First-principles data

Task: estimate the r2SCAN meta-GGA result for Ba2InTaO6 (P4/mmm) (remark: doubtful).
Answer: hole mass (harmonic mean over directions) 0.631 m_e

Q: What does DFT-LDA give for MgSiN2 (P3m1, No. 156) (on the lattice of MgGeN2) (remark: doubtful)?
A: The hole mass (harmonic mean over directions) is 0.922 m_e.

Q: What does DFT-LDA give for BiNbC2 (P63mc, No. 186) (at 0.5 GPa) (remark: doubtful: the gap is so narrow that the bands may be inverted)?
A: The hole mass (harmonic mean over directions) is 0.340 m_e.

Q: What does DFT (PBEsol) give for HgZn5Te6 (Cm, No. 8) (-2% biaxial strain in the (100) plane)?
A: The hole mass (harmonic mean over directions) is 0.161 m_e, the energy relative to the unstrained cell is 7.611 meV/atom and the mean in-plane stress, positive in tension is -2.088 GPa.